First-principles data

We ran ωB97M-V//ωB97X-D3(BJ) on gaseous Co(C2Me2)(CO)2(NO) (name: (2-butyne)dicarbonyl(nitrosyl)cobalt) (remark: not checked against measurements; spin-contaminated) and found that its first vertical ionization energy is 7.30 eV, its adiabatic ionization energy is 6.57 eV and its EA_ad is 0.89 eV. When gaseous Co(allyl)(CO)2 (name: (allyl)dicarbonylcobalt) is calculated with ωB97M-V//ωB97X-D3(BJ) (remark: not checked against measurements; unsure, as CCSD(T) disagrees; the double hybrid and the other functionals disagree), the first vertical ionization energy is 6.86 eV and the adiabatic ionization energy is 6.57 eV. We ran B2GP-PLYP-D3(BJ)//ωB97X-D3(BJ) on gaseous MoCl(NCMe)2 (name: bis(acetonitrile)chloromolybdenum) (remark: not checked against measurements) and found that its first vertical ionization energy is 7.64 eV, its AIE (cation rearranges) is 6.84 eV, its vertical electron affinity EA_v is 1.01 eV and its vertical detachment energy of the anion is 1.80 eV. We ran CCSD(T)//ωB97X-D3(BJ) on gaseous CoCl2(NHMe2) (name: dichloro(dimethylamine)cobalt) (remark: not checked against measurements) and found that its first vertical ionization energy is 9.24 eV, its adiabatic ionization energy is 8.92 eV, its vertical electron affinity EA_v is 1.24 eV, its AEA (anion consists of loosely bound fragments) is 1.37 eV and its vertical detachment energy of the anion (weakly bound fragments) is 2.92 eV. We ran CCSD(T)//ωB97X-D3(BJ) on gaseous SnH3(NEt2) (name: (diethylamido)trihydridotin) (remark: not checked against measurements) and found that its first vertical ionization energy is 7.94 eV and its adiabatic ionization energy is 7.38 eV. When gaseous YCp2(SH) (name: bis(cyclopentadienyl)(sulfanyl)yttrium) is calculated with B2GP-PLYP-D3(BJ)//ωB97X-D3(BJ) (remark: not checked against measurements), the first vertical ionization energy is 8.51 eV, the adiabatic ionization energy is 7.88 eV, the vertical electron affinity EA_v is 0.26 eV, the EA_ad is 0.41 eV and the vertical detachment energy of the anion is 0.47 eV. When gaseous ZrCp(NH2)2 (name: diamido(cyclopentadienyl)zirconium) is calculated with CCSD(T)//ωB97X-D3(BJ) (remark: not checked against measurements), the first vertical ionization energy is 5.68 eV and the adiabatic ionization energy is 5.64 eV. When gaseous NbCl4(OiPr) (name: tetrachloro(isopropoxo)niobium) is calculated with r²SCAN-D4//ωB97X-D3(BJ) (remark: not checked against measurements), the first vertical ionization energy is 9.98 eV, the vertical electron affinity EA_v is 1.49 eV, the EA_ad is 2.48 eV and the vertical detachment energy of the anion is 2.65 eV.